{"formula": "chalcopyrite CdSnP2", "sg": "I-42d", "xc": "DD-r2SCANH with spin-orbit coupling", "excess of the least direct gap over the band gap by DD-r2SCANH [eV]": 0.00}